Simulation summary

Q: What does PBEsol give for Cs₂CuBi [Cmcm, no. 63]?
A: The B0 is 13 GPa.

Task: estimate the r2SCAN+rVV10 result for KNaS₄ [I-42d, no. 122].
Answer: B0 21 GPa

Q: What does r²SCAN give for Mn₉Ag₂Al₅ [P4/mmm, no. 123]?
A: The B0 is 70 GPa.

Task: estimate the r²SCAN result for Gd₂Mn₂O₇ [P2₁, no. 4].
Answer: B0 186 GPa